Compound, Symmetry, Case, Theory, Remark, Result
atomic Cl on the Pd(100) surface, -, "1.6 Cl atoms/nm², most stable site", BEEF-vdW on rescaled rev-vdW-DF2 geometries, the same calculation in rev-vdW-DF2 missed its lab check on pure metals, "adsorption energy (Cl taken from gaseous HCl minus ½ H2, negative if exothermic) -0.94 eV"
bare Ru(0001), -, "ordered monolayer of the alkyne C8H6 (R-C≡CH → RCC* + ½ H2, R = phenyl)", rev-vdW-DF2, "not checked against measurements; a small difference, which magnifies errors", "reaction energy per added molecule (on going from 3.17 to 3.97 per nm², negative if favourable) -2.9 eV; reaction energy per added molecule (on going from 3.97 to 4.54 per nm², negative if favourable) -1.9 eV"
amorphous InGaZnO_x (In/Ga/Zn molar ratio 1/1/4), -, "O atom (neighbours Ga at 1.82 Å (which has 3 O), In at 2.07 Å (5 O), Zn at 2.11 Å (4 O); 4.0 Å from the defect) at an O vacancy holding one H (charge 0; as H on metal; the missing O was bonded to 2 Ga and 2 Zn; nearest metals Zn at 1.4 Å, Ga at 1.9 Å, Ga at 2.3 Å, Zn at 2.6 Å and Zn at 3.0 Å)", r²SCAN, not checked against measurements; a learned potential made the glass; this form is never the stable one in HSE06, isotropic ¹⁷O hyperfine coupling -42.5 MHz; principal ¹⁷O hyperfine value (smallest in size) -19.3 MHz; principal ¹⁷O hyperfine value (middle in size) -19.9 MHz; principal ¹⁷O hyperfine value (largest in size) -88.3 MHz
the gas-phase dissociative ionization e⁻ + WHF → WF⁺ + H + 2 e⁻, -, -, r2SCAN-D4//ωB97X-D3(BJ), not checked against measurements, thermochemical threshold energy at 0 K 11.15 eV
Al3Sc, Pm-3m, substitutional Cl impurity at the Sc site (Cl_Sc), RPBE + defect scattering theory, not checked against measurements, residual resistivity in the dilute limit 10.9 μΩ cm per at.%
bare C54 TiSi2(001) surface, -, "reaction Hf(NMe2)4 → C8H23HfN4* + H* (by C-H scission; Hf(NMe2)4 = tetrakis(dimethylamido)hafnium) at a full inhibitor layer of butanethiol (bound by BuSH → C4H9S* + H*; 5.1 per nm²), A = 1.57 nm² per cell", r2SCAN+rVV10, not checked against measurements; a higher saddle may lie on the way; an unconfirmed saddle; the slab has a lower form, "transition-state energy (relative to the separated reactants) 2.74 eV; activation barrier (from the adsorbed state) 3.32 eV; shift of the transition-state energy by the inhibitor (inhibited less uninhibited surface, each at its best site) 5.20 eV"
silicon-rich amorphous SiN:H containing 13 at.% hydrogen (modeled as Si52N56H16), -, "reaction Si-N + HF → Si-F + H-N of one molecule with one Si-N bond, at one 1.79 Å bond picked for a low product, with the attacked Si bonded to 3 N and 1 Si, and the leaving N to 3 Si at angles of 111° and 128° to the bond", rev-vdW-DF2 on r2SCAN+rVV10 geometries, not checked against measurements; the glass is a bond-switching model, energy of the molecule beside the bond before it reacts (relative to the free gas and the empty glass) -0.21 eV
gas-phase dissociative electron attachment e⁻ + SiMe(NH2) → Si(NH2) + CH3⁻, -, -, CCSD(T)//ωB97X-D3(BJ), not checked against measurements, thermochemical threshold energy at 0 K 3.04 eV
monoclinic (P21/c) ZrO2 with Ni on 6.25% of the cation sites and compensating vacancies on 3.12% of the O sites, -, "stress-free, one quasi-random Zr30Ni2O62 cell", r2SCAN+rVV10, -, mean Bader charge of Ni 1.31 e; mean Bader charge of Zr 2.68 e; mean Bader charge of O -1.34 e
F-for-O substitution in amorphous In-Zn oxide with 5 In to every 1 Zn, -, "O site originally coordinated by Zn (2.07 Å) and three In (2.16, 2.19, 2.33 Å), EF at the CBM, referenced to ½F2 and ½O2", HSE06 (relaxed in HSE06), a learned potential made the glass; not checked against measurements; one site in one model, formation energy (charge +1) -1.33 eV
Al(CH3CH(CH3)O)I2* on Al-terminated γ-TiAl(110), -, -, RPBE//rev-vdW-DF2, "the same calculation in rev-vdW-DF2 missed its lab check on binding energies; some starts fell apart, so it may be short-lived", harmonic free energy of adsorption at 10 Pa (200 °C) -0.01 eV; harmonic free energy of adsorption at 10 Pa (300 °C) 0.29 eV; harmonic free energy of adsorption at 10 Pa (400 °C) 0.59 eV
InGaZnO4 with an amorphous structure, -, "O atom (bonded to 1 In, 1 Ga and 2 Zn at 1.88 to 2.35 Å), defect-free, melt-quenched sample 7", r²SCAN, such values missed their lab check; a learned potential made the glass, quadrupole coupling C_Q of ¹⁷O 1.62 MHz; field-gradient asymmetry η 0.07